{"compound": "CoMo4Nb5(110)", "space_group": "P4/mmm, tetragonal", "system": "thickness t = 6.8 Å", "method": "HSE06 hybrid DFT", "work function Φ [eV]": 4.75}